calcium gallium arsenide (Ca3Ga2As4) in C2/c; r²SCAN; volume: 24.3 Å³ per atom
Pt-Rh compound Pt3Rh in Pm-3m; HSE06 (remark: doubtful); mean Fermi velocity: 3.881 10⁵ m/s
cesium sodium palladium hydride (CsNaPdH2) in I4mm; M11-L; calculated smallest direct gap: 0.754 eV
SiGeN2O in P1, -0.75% biaxial strain in the (001) plane; HSE06 (remark: without LO-TO splitting); top optical phonon: 980 cm⁻¹
AsCu3SSe3 in R3m, at 1 gigapascals; HSE12s; calculated band gap: 0.00 eV
titanium molybdenum antimonide (Ti3Mo3Sb2) in R32; rVV10; calculated band gap: 0.00 eV
ordered Cs0.5Rb0.5LiTe in P4mm, with the lattice vectors of CsRbLi2Se2; SG4; static permittivity: 7.4
titanium tungsten carbide (Ti2W2C3) in Imm2; PBEsol; bulk modulus: 288 GPa
barium zirconium lead oxide (Ba2ZrPbO6) in Fm-3m; PBEsol; volume: 15.1 Å³ per atom
cesium scandium telluride (CsScTe2) in R-3m; PBEsol; hole mass (harmonic mean over directions): 0.273 m_e; shear modulus (Hill average): 18.79 GPa; Young's modulus (Hill average): 47.19 GPa; elastic constant C11: 54.72 GPa; elastic constant C12: 16.20 GPa
CaSrGaSi in Amm2; PBEsol; energy of formation: -0.51 eV per atom
Ba2TlNbO6 in Fm-3m; SCAN; energy of formation: -2.66 eV per atom
ordered Hg0.25Zn0.75Se0.5Te0.5 in R3m, -1% [1-100] uniaxial strain; MACE-MPA-0 (machine-learned potential); energy relative to the unstrained cell: 0.431 meV/atom; uniaxial stress, positive in tension: -0.482 GPa
CuGeP2 in I-42d; r²SCAN; volume: 18.6 Å³ per atom
Mg-Sc-In compound MgSc2In in P4/mmm; PBEsol; density of states within about 0.2 eV of the Fermi level: 0.885 states/eV per atom; mean Fermi velocity: 2.648 10⁵ m/s; shear modulus (Hill average): 38.54 GPa; Young's modulus (Hill average): 96.29 GPa; elastic constant C11: 114.2 GPa; elastic constant C12: 19.14 GPa
Au3PS4 in Pmn2_1; HSE06 (remark: without LO-TO splitting); top optical phonon: 560 cm⁻¹
ordered Zr0.75Hf0.25Al2 in P3m1; PBEsol; elastic constant C33: 233.9 GPa; elastic constant C44: 89.27 GPa; Poisson's ratio (Hill average): 0.191; longitudinal speed of sound in a polycrystal: 6.781 km/s; transverse speed of sound in a polycrystal: 4.191 km/s; elastic Debye temperature: 532.9 K
Pt5Cu in P4/mmm, on the lattice of Au5Cu; PBEsol+SOC; density of states within about 0.2 eV of the Fermi level: 1.463 states/eV per atom
TaW4 in P-1; HSE06; density of states within about 0.4 eV of the Fermi level: 0.309 states/eV per atom
CaLa2Ru in P4/mmm; HSE06; density of states within about 0.2 eV of the Fermi level: 0.675 states/eV per atom
Ag3PS4 in I-42m; r²SCAN; density: 4.617 g/cm³; mean distance to the nearest neighbour: 2.248 Å; lattice constant a: 5.667 Å; lattice constant c: 10.81 Å; mean distance from the P site to its 4 nearest neighbours: 2.063 Å
W-Cr-Mo compound W2Cr3Mo in Amm2; r²SCAN (remark: without LO-TO splitting); top optical phonon: 337 cm⁻¹
silver germanide (Ag5Ge) in C2/m; BLYP; volume: 19.0 Å³ per atom
Cs-In-Bi compound CsIn5Bi2 in P3m1, with the lattice vectors of CsNa5Bi2; r²SCAN (remark: without LO-TO splitting); top optical phonon: 139 cm⁻¹
Hf-Nb-Ni compound Hf3NbNi2 in Fmm2; PBEsol; lowest optical phonon at the zone centre (negative if imaginary): 99.57 cm⁻¹
Ta2Li in P21/m; r²SCAN; shortest distance from Li to its first shell of neighbours: 2.683 Å; longest distance from Li to its first shell of neighbours: 3.488 Å
Hf-Sn compound Hf2Sn in I4/mcm, with the lattice vectors of Hf2Ge; r²SCAN; resistivity times mean free path, ρλ (along c): 14.28 10⁻¹⁶ Ω m²
yttrium aluminum oxide (YAlO3) in P3m1, (0001)-plane biaxial strain: -3%; r²SCAN; lattice constant a: 3.207 Å; lattice constant c: 6.705 Å; density: 4.557 g/cm³; mean distance to the nearest neighbour: 1.930 Å; shortest distance from Al to its first shell of neighbours: 1.755 Å; longest distance from Al to its first shell of neighbours: 1.876 Å [experiment: unstrained YAlO3 (perovskite, Pnma): density = 5.35 g/cm³ (from unit-cell volume)]
ordered CuGa0.5Al0.5SeS in P1; rMS-RPBEl; calculated band gap: 1.05 eV
rock-salt MgO, +4.5% shear deformation between [001] and [110]; HSE06+BSE; refractive index at 589 nm with excitons: 1.853 [experiment: unstrained MgO (Fm-3m): refractive index = 1.74 (mean index)]
cadmium silver chloride (CdAgCl3) in P-31m; r²SCAN (remark: without LO-TO splitting); top optical phonon: 250 cm⁻¹
Mg-Ti-Cu-Zn compound MgTiCuZn in F-43m, at 15 gigapascals; OFR2; density of states within about 0.2 eV of the Fermi level: 0.469 states/eV per atom; mean Fermi velocity: 4.524 10⁵ m/s